Computed values

silicon diffusion along the (10-13)[1-210] symmetric tilt grain boundary in hexagonal close-packed ruthenium by r²SCAN (remark: this method missed its lab check) => substitutional Si energy relative to the most stable Si site there 0.00 eV, energy difference between the substitutional Si–vacancy pair on Ru sites and the most stable state of Si there 1.80 eV, ΔE_int for Si (interstitial or interstitialcy, relative to the most stable Si state there) 1.40 eV
diffusion of silicon along a Σ7 (321)[-111] symmetrical tilt grain boundary in face-centered cubic rhodium by RPBE (remark: the same calculation in r2SCAN missed its lab check) => substitutional Si energy relative to the most stable Si site there 0.00 eV, energy difference between the substitutional Si–vacancy pair on Rh sites and the most stable state of Si there 0.73 eV, ΔE_int for Si (interstitial or interstitialcy, relative to the most stable Si state there) 0.24 eV